Computed values

PET-OMat-S (machine-learned potential) predicts that Ba6FeCoC8 (P-1) has a Hill shear modulus of 16.05 GPa, a polycrystalline Young's modulus (Hill) of 42.21 GPa, an ω_max(Γ) of the simulation cell of 1614 1/cm, a mixing enthalpy with respect to C2/m Ba3CoC4 and C2/m Ba3FeC4 of 0.773 meV per atom, a polycrystalline Poisson's ratio ν (Hill average) of 0.315 and a polycrystalline longitudinal sound velocity of 3.453 km s⁻¹.
PBEsol predicts that Cu2SiS2Se (Imm2) has a volume per atom of 18.2 Å³ per atom.
PBEsol gives the ZrPdIn2 (110) surface (P4/mmm) (slab thickness = 4.5 Å) an electronic DOS in a window of about ±0.2 eV centered on the Fermi energy of 1.035 states/eV per atom.
PBEsol predicts that the BaVAs2O8 (100) surface (C2/m) (slab thickness = 8.2 Å) has a largest on-site spin moment of 0.220 Bohr magnetons.
SevenNet-0 (machine-learned potential) gives CsBaTeF (P4/nmm) (remark: doubtful: it relaxed to a cell whose proportions differ from the given one's by over 8%) a volume per atom of 35.1 Å³ per atom.
HSE06 gives the double perovskite La2CoMnO6 (010) surface (P21/c) (slab thickness = 10.8 Å) a mean NN distance of 1.986 Å, an extent of the slab's atomic coordinates along the surface normal of 10.25 Å and a shortest nearest-neighbor distance of 1.790 Å.
PBEsol gives a neutral potassium vacancy in K2CrOF5 (C2/c) (36-atom supercell) a M_tot per cell of 3 Bohr magnetons and a largest on-site spin moment of 0.668 Bohr magnetons.
r2SCAN-L gives a neutral antimony vacancy (site 1 of 4) in Ga5Al2Sb7 (P1) (28-atom cell, μi = μi(pure element)) (remark: doubtful: it includes the strain energy of another functional's geometry) a formation enthalpy of 3.32 eV.
HSE06 predicts that the TaFe4Al3 (110) surface (P4/mmm) (slab thickness = 4.1 Å) has a work function of 4.44 eV.
HSE06 predicts that the VGa2Al8 (001) surface (P-1) (slab thickness = 13.9 Å) has a work function of 4.25 eV.
PBEsol predicts that Ba3Fe2SnO9 (P4/mmm) has an electronic DOS in a window of about ±0.4 eV centered on the Fermi energy of 0.218 states/eV per atom, a spin polarization ratio near the Fermi energy of -20.65 % and a largest on-site spin moment of 2.870 Bohr magnetons.
r2SCAN predicts that Ta2NbRu (Fm-3m) has an electronic DOS in a window of about ±0.2 eV centered on the Fermi energy of 0.618 states/eV per atom and an avg. Fermi velocity vF of 5.075 10⁵ m/s.
PBEsol predicts that C substituting for N (site 3 of 6) in In2Al2N3Sb (Pm) (1 in 12) has an electronic DOS in a window of about ±0.4 eV centered on the Fermi energy of 0.101 states/eV per atom.
PBEsol predicts that a neutral rubidium vacancy (11-fold site) in Rb4CuSi2O7 (P-1) (28-atom supercell) has a calculated largest spacing between adjacent energy levels near the Fermi level of 1.898 eV and a calculated occupied-unoccupied gap of 0.000 eV.
MACE-MPA-0 (machine-learned potential) gives antimony substituting for tellurium (site 3 of 4) in CdHg5S2Te4 (P3m1) (substituted fraction x = 1/12) a substitution energy of 0.91 eV.
PBEsol gives Fe5Co3Pd2 (P4/mmm) (remark: without LO-TO splitting) a highest optical phonon frequency at Γ of 282 1/cm.
r2SCAN+D3(BJ) gives a sheet of CaSb2F12 (P-1) (1 layer) an enthalpy of formation of -2.84 eV/atom.
r2SCAN+D3(BJ)-ATM predicts that Mg4Pd2Ag3 (P-3m1) has an electronic DOS in a window of about ±0.2 eV centered on the Fermi energy of 0.331 states/eV per atom.
GFN1-xTB (tight binding) gives GeSi5 (P63mc) a calculated largest spacing between adjacent energy levels near the Fermi level of 0.300 eV and a calculated occupied-unoccupied gap of 0.300 eV.
GAM gives a neutral calcium vacancy in CaIr2Si (I41/amd) (32-atom cell, μi = μi(pure element)) (remark: doubtful: it includes the strain energy of another functional's geometry) a formation enthalpy of 3.02 eV.
PBEsol predicts that the SrNiGe2 (100) surface (Cmmm) (slab thickness = 4.1 Å) has an electronic DOS in a window of about ±0.2 eV centered on the Fermi energy of 0.654 states/eV per atom.
B3PW91 gives a neutral Mn vacancy (site 2 of 2) in Mn3O4 (I41/a) (28-atom cell) a calculated largest spacing between adjacent energy levels near the Fermi level of 2.297 eV, a calculated occupied-unoccupied gap of 2.297 eV, a M_tot per cell of 5 Bohr magnetons and a largest on-site spin moment of 4.468 Bohr magnetons.
LDA gives Co3Si (Cmcm) a magnetic moment per atom of 0.63 Bohr magnetons per atom.
PET-OMat-S (machine-learned potential) predicts that a neutral rhodium vacancy (site 1 of 3) in Sr3Rh8B6 (Fmmm) (34-atom cell, μi = μi(pure element)) has a formation enthalpy of 3.23 eV.